Calculations on the gas-phase dissociative electron attachment e⁻ + SbOCl3 → SbOCl2⁻ + Cl with CCSD(T)//ωB97X-D3(BJ) (remark: not checked against measurements) yield a thermochemical onset at 0 K of -1.33 eV.
Calculations on the surface reaction CHOH_ads → HCO_ads + H_ads on single-crystal Ru(0001) with harmonic transition-state theory on RPBE//rev-vdW-DF2 yield a lg(k_fwd/s⁻¹) at 200 °C of 7.2, a lg(k_fwd/s⁻¹) at 300 °C of 8.3, a lg(k_fwd/s⁻¹) at 400 °C of 9.0 and a 300 °C reverse rate constant per site at unit coverages, log10(k/s⁻¹) of 2.0.
With r2SCAN+rVV10, we obtain for the reaction O(surface) + 2 HF(g) → 2 F(surface) + H2O(g) on initially bare amorphous Al2O3, after replacing 0.9 O per nm² by 2 F each (1.11 nm² cell) (remark: not checked against measurements; a rebuilt layer, which a real surface needn't reach; one patch of a glass that a learned potential made; the slab may be too thin) a cumulative average reaction energy up to this coverage, starting from zero of -3.25 eV.
Calculations on the gas-phase reaction Hf(NH2)3(NMe2) → Hf(NH2)2(NMe2) + NH2 with r2SCAN-D4//PBE0-D3(BJ) (remark: not checked against measurements; a structure keeps a stray imaginary mode) yield a bond dissociation enthalpy, ΔH_298 of 416.9 kJ mol⁻¹.
With PBE0-D3(BJ)//ωB97X-D3(BJ), we obtain for the loss of OH from In(OH)₃ to give In(OH)₂ in the gas phase (remark: not checked against measurements) a bond dissociation energy at 0 K of 3.34 eV.
Calculations on a single gas-phase pair of neutral Be and Re atoms (lowest electronic state found, the interaction energy over the bare nuclei's repulsion) with scalar-relativistic r2SCAN (remark: not checked against measurements) yield a screening function at an interatomic distance of 0.15 Å of 0.306, a screening function at an interatomic distance of 0.2 Å of 0.225, a screening function at an interatomic distance of 0.25 Å of 0.171, a screening function at an interatomic distance of 0.3 Å of 0.134, a screening function at an interatomic distance of 0.35 Å of 0.107 and a screening function at an interatomic distance of 0.4 Å of 0.0851.
With rev-vdW-DF2 + harmonic transition-state theory, we obtain for out-diffusion of hydrogen at the (111) face of palladium (1.7 H atoms/nm², from its most stable site up to 2.15 Å deep to that on the surface, no tunneling) (remark: almost no barrier, so only a formal rate) a base-10 logarithm of the rate constant in s⁻¹ at 200 °C of 12.7, a base-10 logarithm of the rate constant in s⁻¹ at 300 °C of 12.7 and a base-10 logarithm of the rate constant in s⁻¹ at 400 °C of 12.8.
With r2SCAN-D4/SMD//B3LYP-D4, we obtain for F⁻-induced Si–N bond scission in Si(OH)₃-NH₂ (a cluster representing silicon nitride) in water (4 further explicit waters, etchant at 1 mol/L, associative path) (remark: this method missed its lab check) a relative Gibbs energy of intermediate 3 (adduct, 25 °C, separated reactants = 0) of -4.4 kJ mol⁻¹, a fourth transition-state free energy with respect to infinitely separated reactants (silicon–nitrogen bond cleavage, 25 °C) of 4.2 kJ mol⁻¹ and a Gibbs energy ΔG of the post-reactive complex relative to the reactants at infinite separation (25 °C) of -41.5 kJ mol⁻¹.